First-principles data

Q: What does rVV10 give for InSbSeTe2 in C2/m, No. 12?
A: The atomic volume is 31.5 Å3/atom.

Task: estimate the r2SCAN-L result for Sc2S in P4/nmm, No. 129 (+0.75% equibiaxial strain in (100)).
Answer: atomic volume 20.5 Å3/atom